Relaxed structures from a DFT study of interstitial Mn at the Frank partial of interstitial type in Si (Fd-3m)

They can include metastable forms and reference structures, such as a clean host or a free molecule. Learned potentials proposed many of the starting structures, and made any amorphous part.

The defect in the dipole's cell (MnSi624, charge +1, net moment 4 μB), relaxed in r2SCAN:
625
Lattice="20.0514 -20.3168 -0.0005 20.2121 20.3168 -0.0013 0 0 15.3992" pbc="T T T"
Si 25.352 -12.423 0.016
Si 25.365 -10.086 0.044
Si 18.643 -9.767 0.024
Si 14.145 -9.119 0.017
Si 20.89 -9.037 0.035
Si 14.151 -6.737 0.05
Si 29.925 -4.314 0.049
Si 30.124 4.42 0.005
Si 25.584 6.811 0.048
Si 18.805 9.019 0.034
Si 25.591 9.205 0.01
Si 21.051 9.774 0.018
Si 14.323 10.045 0.047
Si 14.327 12.391 0.013
Si 27.652 -9.577 0.08
Si 27.645 -7.207 0.08
Si 20.907 -6.691 0.067
Si 29.92 -6.674 0.061
Si 23.182 -6.038 0.075
Si 16.388 -5.882 0.067
Si 23.208 -3.674 0.099
Si 16.401 -3.506 0.112
Si 25.49 -3.04 0.108
Si 11.806 -2.801 0.123
Si 18.683 -2.735 0.114
Si 21.075 2.748 0.115
Si 28.091 3.219 0.106
Si 23.359 3.53 0.107
Si 16.471 3.598 0.128
Si 23.357 5.916 0.062
Si 16.51 5.974 0.089
Si 9.784 6.539 0.12
Si 18.789 6.666 0.071
Si 12.05 7.116 0.104
Si 12.045 9.493 0.08
Si 25.408 -0.62 0.18
Si 18.746 -0.365 0.179
Si 21.032 0.376 0.172
Si 14.182 2.887 0.158
Si 9.762 4.147 0.171
Si 27.713 -0.675 0.256
Si 14.189 0.47 0.273
Si 11.922 -0.294 0.428
Si 29.24 1.195 0.547
Si 8.28 -1.329 1.475
Si 5.991 -1.13 1.605
Si 5.935 1.129 1.661
Si 33.415 1.178 1.652
Si 22.046 18.353 1.746
Si 19.701 -19.147 1.77
Si 8.499 -3.619 1.849
Si 35.661 -1.907 1.786
Si 33.503 -1.078 1.759
Si 3.821 1.951 1.752
Si 37.763 1.982 1.758
Si 22.11 16.013 1.844
Si 19.894 19.16 1.771
Si 24.113 -16.07 1.879
Si 17.551 -15.992 1.863
Si 19.748 -15.207 1.872
Si 26.442 -13.27 1.941
Si 13.107 -13.123 1.909
Si 19.75 -12.876 1.909
Si 15.29 -12.188 1.916
Si 21.986 -12.159 1.923
Si 15.29 -9.836 1.943
Si 10.821 -9.528 1.912
Si 10.86 -7.157 1.901
Si 6.376 -4.745 1.851
Si 33.296 -4.732 1.881
Si 35.58 -4.226 1.869
Si 31.12 1.569 1.931
Si 6.36 4.725 1.901
Si 33.359 4.878 1.905
Si 28.861 7.288 1.924
Si 22.205 9.036 1.945
Si 28.89 9.656 1.915
Si 24.428 9.908 1.93
Si 17.698 12.153 1.916
Si 24.429 12.265 1.893
Si 19.93 12.887 1.9
Si 26.609 13.249 1.877
Si 13.234 13.251 1.934
Si 19.916 15.22 1.861
Si 28.742 -10.475 2.012
Si 22.008 -9.826 1.957
Si 24.285 -9.215 1.972
Si 17.519 -9.001 1.955
Si 30.994 -7.542 2.004
Si 24.309 -6.856 1.996
Si 17.534 -6.641 1.989
Si 26.592 -6.265 2.01
Si 12.989 -6.008 1.979
Si 19.798 -5.879 1.998
Si 26.667 -3.872 2.014
Si 12.977 -3.578 2.038
Si 19.838 -3.514 2.033
Si 28.955 -3.246 1.956
Si 22.133 -2.797 2.037
Si 15.244 -2.729 2.045
Si 24.554 2.747 2.017
Si 19.916 3.528 2.034
Si 31.21 3.882 2.005
Si 19.937 5.892 1.997
Si 26.745 6.105 1.99
Si 13.119 6.189 2.034
Si 22.199 6.672 1.981
Si 15.398 6.817 2.01
Si 8.697 7.467 2.031
Si 15.414 9.181 1.974
Si 17.687 9.816 1.955
Si 10.959 10.402 2.008
Si 22.203 -0.416 2.098
Si 24.507 0.337 2.133
Si 17.599 0.422 2.109
Si 17.623 2.797 2.054
Si 10.799 3.145 2.131
Si 26.804 3.672 2.055
Si 13.082 3.786 2.073
Mn 29.079 -0.764 2.187
Si 15.326 -0.338 2.169
Si 10.875 0.713 2.429
Si 8.814 -0.064 3.338
Si 34.561 1.963 3.548
Si 5.005 -1.916 3.551
Si 7.136 1.595 3.581
Si 20.726 -18.344 3.695
Si 32.378 -1.57 3.735
Si 2.845 -1.156 3.659
Si 36.761 -1.133 3.676
Si 2.813 1.155 3.674
Si 36.727 1.183 3.658
Si 18.859 18.361 3.689
Si 20.823 -16.004 3.79
Si 23.043 -15.273 3.806
Si 16.482 -15.214 3.802
Si 23.077 -12.961 3.844
Si 16.442 -12.889 3.833
Si 18.655 -12.09 3.84
Si 11.967 -10.172 3.844
Si 7.57 -7.66 3.812
Si 9.71 -6.509 3.817
Si 5.168 -4.202 3.766
Si 9.725 -4.124 3.798
Si 32.222 -3.887 3.82
Si 30.712 0.199 3.782
Si 7.446 3.874 3.823
Si 34.526 4.255 3.808
Si 32.146 7.792 3.839
Si 27.741 10.299 3.841
Si 21.048 12.115 3.827
Si 23.257 12.932 3.814
Si 16.603 12.961 3.833
Si 16.617 15.278 3.789
Si 23.213 15.253 3.774
Si 18.832 16.016 3.778
Si 25.358 -12.413 3.866
Si 25.374 -10.073 3.896
Si 18.663 -9.748 3.875
Si 27.661 -9.557 3.934
Si 14.133 -9.13 3.871
Si 20.913 -9.007 3.886
Si 27.656 -7.181 3.939
Si 14.146 -6.744 3.902
Si 20.945 -6.653 3.916
Si 29.916 -6.602 3.941
Si 23.231 -5.974 3.923
Si 16.385 -5.884 3.917
Si 29.918 -4.208 3.929
Si 23.3 -3.591 3.947
Si 25.616 -2.916 3.944
Si 23.374 3.528 3.938
Si 29.975 4.352 3.911
Si 23.358 5.916 3.907
Si 16.511 5.974 3.937
Si 18.79 6.666 3.918
Si 29.988 6.705 3.877
Si 25.577 6.83 3.905
Si 18.806 9.019 3.881
Si 25.586 9.219 3.864
Si 12.045 9.496 3.931
Si 21.052 9.773 3.866
Si 14.324 10.046 3.895
Si 14.328 12.392 3.857
Si 16.401 -3.507 3.961
Si 11.805 -2.8 3.973
Si 18.685 -2.734 3.961
Si 25.794 -0.493 4.001
Si 18.753 -0.364 4.02
Si 21.044 0.375 4.005
Si 21.086 2.749 3.954
Si 14.183 2.885 4.005
Si 27.98 2.953 4.018
Si 16.472 3.599 3.975
Si 9.762 4.147 4.022
Si 9.784 6.54 3.971
Si 12.05 7.118 3.955
Si 14.187 0.469 4.12
Si 11.92 -0.293 4.277
Si 28.186 0.46 4.295
Si 8.274 -1.328 5.327
Si 5.984 -1.13 5.455
Si 5.93 1.129 5.51
Si 33.734 1.168 5.524
Si 19.7 -19.145 5.609
Si 35.801 -1.95 5.616
Si 33.694 -1.096 5.591
Si 31.475 1.477 5.575
Si 3.816 1.952 5.6
Si 37.762 1.986 5.595
Si 22.04 18.355 5.589
Si 19.886 19.16 5.61
Si 24.113 -16.069 5.727
Si 17.565 -15.989 5.717
Si 19.76 -15.203 5.723
Si 6.374 -4.742 5.702
Si 33.318 -4.742 5.742
Si 35.61 -4.253 5.72
Si 8.497 -3.617 5.7
Si 33.342 4.844 5.741
Si 24.426 12.268 5.746
Si 19.932 12.886 5.747
Si 26.606 13.253 5.731
Si 19.918 15.218 5.705
Si 22.11 16.015 5.69
Si 26.444 -13.268 5.789
Si 13.104 -13.152 5.755
Si 19.76 -12.871 5.76
Si 15.287 -12.199 5.762
Si 21.995 -12.149 5.772
Si 15.29 -9.845 5.791
Si 22.02 -9.813 5.807
Si 10.815 -9.527 5.768
Si 24.296 -9.194 5.821
Si 17.519 -9.001 5.802
Si 31.002 -7.528 5.85
Si 10.859 -7.155 5.754
Si 24.323 -6.829 5.848
Si 17.538 -6.641 5.835
Si 12.986 -6.008 5.83
Si 19.804 -5.874 5.843
Si 31.215 3.774 5.779
Si 6.36 4.727 5.75
Si 19.936 5.892 5.844
Si 26.73 6.106 5.842
Si 22.198 6.67 5.829
Si 28.829 7.308 5.8
Si 22.204 9.035 5.794
Si 15.417 9.18 5.821
Si 28.881 9.671 5.779
Si 17.689 9.816 5.801
Si 24.424 9.912 5.785
Si 17.7 12.154 5.76
Si 13.247 13.245 5.783
Si 28.746 -10.47 5.862
Si 26.605 -6.222 5.863
Si 26.655 -3.81 5.888
Si 12.976 -3.578 5.888
Si 19.848 -3.51 5.874
Si 28.927 -3.156 5.909
Si 22.149 -2.787 5.873
Si 15.242 -2.729 5.892
Si 22.24 -0.411 5.902
Si 24.563 0.348 5.916
Si 17.599 0.421 5.949
Si 17.625 2.796 5.899
Si 24.526 2.755 5.876
Si 19.919 3.527 5.876
Si 26.754 3.673 5.91
Si 13.083 3.782 5.921
Si 13.121 6.184 5.88
Si 15.4 6.816 5.858
Si 8.699 7.471 5.88
Si 10.961 10.411 5.856
Si 15.325 -0.338 6.014
Si 10.799 3.143 5.98
Si 28.865 -0.698 6.326
Si 10.872 0.711 6.279
Si 8.809 -0.062 7.189
Si 30.872 0.088 7.312
Si 4.996 -1.912 7.402
Si 7.127 1.594 7.432
Si 20.718 -18.345 7.545
Si 32.536 -1.58 7.53
Si 2.833 -1.156 7.509
Si 36.802 -1.141 7.544
Si 2.807 1.155 7.523
Si 36.815 1.174 7.541
Si 34.678 1.966 7.472
Si 18.89 18.353 7.55
Si 20.829 -16.004 7.642
Si 16.482 -15.21 7.648
Si 5.165 -4.197 7.617
Si 9.723 -4.123 7.649
Si 16.634 15.266 7.647
Si 23.21 15.257 7.623
Si 18.846 16.01 7.63
Si 23.047 -15.272 7.656
Si 23.08 -12.959 7.693
Si 16.444 -12.889 7.681
Si 25.361 -12.408 7.714
Si 18.656 -12.091 7.688
Si 11.963 -10.194 7.689
Si 25.378 -10.066 7.743
Si 18.66 -9.751 7.722
Si 14.128 -9.141 7.717
Si 20.909 -9.011 7.734
Si 7.564 -7.655 7.668
Si 14.145 -6.752 7.749
Si 9.707 -6.508 7.668
Si 32.251 -3.878 7.665
Si 7.444 3.872 7.672
Si 29.967 4.236 7.707
Si 34.528 4.258 7.651
Si 29.991 6.622 7.695
Si 32.134 7.762 7.678
Si 18.805 9.018 7.73
Si 25.581 9.213 7.718
Si 21.051 9.772 7.716
Si 14.328 10.04 7.744
Si 27.731 10.304 7.699
Si 21.046 12.115 7.677
Si 14.337 12.385 7.707
Si 23.253 12.937 7.665
Si 16.612 12.951 7.686
Si 27.665 -9.548 7.78
Si 27.663 -7.167 7.783
Si 20.935 -6.66 7.765
Si 29.925 -6.587 7.78
Si 23.215 -5.98 7.774
Si 16.383 -5.888 7.763
Si 29.942 -4.183 7.802
Si 23.264 -3.603 7.804
Si 16.401 -3.51 7.806
Si 25.55 -2.9 7.817
Si 11.805 -2.8 7.823
Si 18.685 -2.736 7.802
Si 21.049 0.375 7.826
Si 21.071 2.748 7.806
Si 27.917 2.86 7.834
Si 23.348 3.527 7.797
Si 16.476 3.597 7.824
Si 23.348 5.915 7.76
Si 16.512 5.972 7.786
Si 9.784 6.536 7.819
Si 18.79 6.665 7.767
Si 25.568 6.82 7.761
Si 12.052 7.109 7.799
Si 12.05 9.483 7.769
Si 25.553 -0.473 7.932
Si 18.757 -0.365 7.851
Si 14.185 2.885 7.854
Si 9.76 4.144 7.87
Si 14.188 0.469 7.967
Si 11.921 -0.294 8.125
Si 27.791 0.322 8.126
Si 8.268 -1.326 9.176
Si 31.391 1.397 9.23
Si 5.976 -1.129 9.307
Si 5.921 1.129 9.364
Si 33.672 1.162 9.358
Si 19.727 -19.149 9.481
Si 8.494 -3.614 9.55
Si 35.823 -1.949 9.481
Si 33.722 -1.101 9.457
Si 3.803 1.949 9.455
Si 37.799 1.984 9.481
Si 22.114 16.014 9.545
Si 22.045 18.354 9.451
Si 19.892 19.158 9.48
Si 24.11 -16.073 9.579
Si 17.566 -15.99 9.564
Si 19.759 -15.204 9.572
Si 26.441 -13.272 9.637
Si 13.094 -13.175 9.594
Si 19.759 -12.873 9.608
Si 15.277 -12.211 9.607
Si 21.993 -12.154 9.621
Si 15.282 -9.856 9.637
Si 10.814 -9.539 9.61
Si 17.511 -9.011 9.649
Si 10.859 -7.164 9.599
Si 6.37 -4.736 9.554
Si 33.33 -4.748 9.586
Si 35.619 -4.253 9.57
Si 31.205 3.695 9.587
Si 6.357 4.723 9.6
Si 33.322 4.817 9.578
Si 28.841 7.26 9.623
Si 22.2 9.035 9.647
Si 28.888 9.637 9.613
Si 24.418 9.917 9.634
Si 17.703 12.149 9.616
Si 24.422 12.272 9.596
Si 19.934 12.884 9.6
Si 13.254 13.239 9.63
Si 26.601 13.26 9.582
Si 19.923 15.216 9.561
Si 28.745 -10.477 9.705
Si 22.014 -9.819 9.654
Si 24.29 -9.204 9.669
Si 31.014 -7.563 9.67
Si 24.311 -6.841 9.694
Si 17.526 -6.651 9.684
Si 26.592 -6.238 9.708
Si 12.986 -6.013 9.677
Si 19.788 -5.886 9.692
Si 26.628 -3.83 9.727
Si 12.977 -3.581 9.735
Si 19.822 -3.523 9.726
Si 22.108 -2.8 9.728
Si 15.243 -2.731 9.739
Si 24.49 2.745 9.737
Si 19.916 3.526 9.733
Si 26.744 3.623 9.747
Si 19.934 5.891 9.697
Si 26.732 6.071 9.684
Si 13.122 6.184 9.729
Si 22.195 6.668 9.684
Si 15.401 6.813 9.708
Si 8.697 7.465 9.727
Si 15.418 9.176 9.672
Si 17.691 9.812 9.654
Si 10.966 10.387 9.688
Si 28.905 -3.192 9.755
Si 22.127 -0.421 9.779
Si 24.378 0.343 9.807
Si 17.603 0.42 9.791
Si 17.623 2.795 9.752
Si 10.8 3.143 9.829
Si 13.084 3.782 9.77
Si 15.329 -0.339 9.859
Si 28.817 -0.735 10.072
Si 10.876 0.711 10.127
Si 8.813 -0.062 11.036
Si 30.826 0.101 11.039
Si 4.994 -1.911 11.258
Si 32.476 -1.584 11.348
Si 7.133 1.595 11.278
Si 34.624 1.955 11.311
Si 20.716 -18.348 11.422
Si 2.832 -1.155 11.372
Si 36.79 -1.141 11.417
Si 2.806 1.155 11.389
Si 36.773 1.172 11.389
Si 18.881 18.356 11.418
Si 20.819 -16.008 11.496
Si 23.039 -15.278 11.507
Si 16.476 -15.217 11.492
Si 23.072 -12.968 11.543
Si 16.439 -12.896 11.525
Si 18.649 -12.099 11.535
Si 11.963 -10.198 11.533
Si 7.569 -7.662 11.507
Si 9.709 -6.509 11.512
Si 5.164 -4.197 11.471
Si 9.725 -4.124 11.495
Si 32.239 -3.893 11.499
Si 7.444 3.873 11.521
Si 29.98 4.203 11.53
Si 34.522 4.25 11.49
Si 30.001 6.6 11.528
Si 32.135 7.756 11.517
Si 27.739 10.295 11.531
Si 21.045 12.116 11.531
Si 23.253 12.935 11.519
Si 16.611 12.952 11.539
Si 16.634 15.267 11.499
Si 23.21 15.256 11.479
Si 18.845 16.011 11.483
Si 25.353 -12.423 11.562
Si 25.366 -10.085 11.59
Si 18.651 -9.76 11.57
Si 27.653 -9.574 11.624
Si 14.126 -9.144 11.564
Si 20.899 -9.024 11.582
Si 27.647 -7.202 11.623
Si 14.142 -6.755 11.597
Si 20.919 -6.675 11.612
Si 29.927 -6.681 11.594
Si 23.196 -6.004 11.621
Si 16.378 -5.892 11.613
Si 29.948 -4.32 11.572
Si 23.231 -3.629 11.648
Si 23.35 5.916 11.616
Si 16.511 5.972 11.638
Si 18.789 6.665 11.62
Si 25.573 6.824 11.596
Si 12.052 7.11 11.648
Si 18.804 9.018 11.585
Si 25.584 9.214 11.557
Si 12.049 9.484 11.619
Si 21.05 9.773 11.569
Si 14.328 10.037 11.594
Si 14.337 12.381 11.557
Si 16.392 -3.514 11.658
Si 25.514 -2.949 11.657
Si 11.808 -2.801 11.671
Si 18.671 -2.74 11.657
Si 25.471 -0.523 11.74
Si 18.722 -0.368 11.718
Si 20.994 0.374 11.704
Si 21.068 2.748 11.668
Si 27.924 2.815 11.668
Si 14.184 2.886 11.705
Si 23.355 3.529 11.666
Si 16.473 3.596 11.676
Si 9.761 4.145 11.72
Si 9.784 6.537 11.668
Si 14.195 0.469 11.817
Si 27.696 0.234 11.867
Si 11.926 -0.294 11.974
Si 8.277 -1.328 13.024
Si 31.331 1.397 13.001
Si 5.988 -1.129 13.155
Si 5.936 1.13 13.213
Si 33.61 1.155 13.198
Si 19.681 -19.147 13.343
Si 35.755 -1.94 13.337
Si 33.633 -1.107 13.307
Si 3.823 1.95 13.306
Si 37.736 1.978 13.346
Si 22.034 18.356 13.311
Si 19.877 19.159 13.346
Si 24.111 -16.07 13.429
Si 17.544 -15.996 13.418
Si 19.742 -15.214 13.424
Si 13.097 -13.168 13.436
Si 10.859 -7.16 13.445
Si 33.322 -4.752 13.424
Si 6.376 -4.744 13.402
Si 35.608 -4.25 13.416
Si 8.499 -3.618 13.398
Si 31.213 3.704 13.435
Si 33.326 4.821 13.414
Si 24.428 12.265 13.445
Si 26.608 13.25 13.428
Si 19.917 15.219 13.416
Si 22.108 16.016 13.398
Si 26.441 -13.272 13.488
Si 19.742 -12.886 13.459
Si 15.279 -12.211 13.452
Si 21.977 -12.172 13.471
Si 15.282 -9.854 13.485
Si 21.993 -9.843 13.504
Si 10.818 -9.533 13.454
Si 24.266 -9.241 13.518
Si 17.51 -9.013 13.499
Si 31.008 -7.568 13.528
Si 24.274 -6.891 13.54
Si 17.525 -6.652 13.534
Si 12.988 -6.011 13.526
Si 19.786 -5.89 13.543
Si 28.867 -3.464 13.488
Si 6.359 4.724 13.45
Si 19.935 5.892 13.55
Si 26.741 6.094 13.516
Si 22.196 6.672 13.535
Si 28.86 7.27 13.457
Si 22.203 9.036 13.497
Si 15.415 9.18 13.525
Si 28.891 9.644 13.451
Si 17.687 9.816 13.507
Si 24.426 9.908 13.482
Si 10.964 10.384 13.544
Si 17.698 12.154 13.472
Si 19.93 12.887 13.453
Si 13.247 13.235 13.477
Si 28.743 -10.48 13.557
Si 26.549 -6.316 13.552
Si 26.569 -3.938 13.554
Si 12.977 -3.579 13.587
Si 19.818 -3.526 13.577
Si 22.104 -2.809 13.58
Si 15.243 -2.73 13.594
Si 28.705 -1.121 13.597
Si 22.124 -0.426 13.633
Si 24.385 0.323 13.643
Si 24.525 2.737 13.601
Si 17.62 2.796 13.606
Si 19.912 3.527 13.588
Si 26.784 3.658 13.562
Si 13.083 3.785 13.621
Si 13.12 6.188 13.582
Si 15.399 6.816 13.56
Si 8.696 7.464 13.578
Si 15.324 -0.338 13.719
Si 17.596 0.421 13.661
Si 10.8 3.144 13.68
Si 10.88 0.711 13.977
Si 30.564 -0.136 14.536
Si 8.818 -0.065 14.886
Si 5.007 -1.915 15.103
Si 7.141 1.595 15.131
Si 32.355 -1.586 15.198
Si 2.848 -1.156 15.215
Si 2.815 1.155 15.228
Si 34.509 1.952 15.179
Si 20.726 -18.346 15.254
Si 20.82 -16.007 15.343
Si 16.453 -15.223 15.347
Si 5.168 -4.201 15.317
Si 9.726 -4.127 15.346
Si 32.216 -3.906 15.33
Si 36.733 -1.137 15.273
Si 36.686 1.177 15.258
Si 34.488 4.252 15.349
Si 23.212 15.254 15.325
Si 18.831 16.017 15.335
Si 18.839 18.362 15.273
Si 23.04 -15.277 15.357
Si 23.071 -12.967 15.394
Si 16.424 -12.9 15.38
Si 18.638 -12.106 15.388
Si 11.985 -10.148 15.384
Si 7.572 -7.668 15.357
Si 9.711 -6.512 15.363
Si 7.446 3.874 15.372
Si 30.067 6.747 15.384
Si 32.19 7.828 15.37
Si 27.745 10.288 15.381
Si 21.047 12.116 15.38
Si 23.256 12.933 15.365
Si 16.601 12.962 15.392
Si 16.617 15.28 15.355
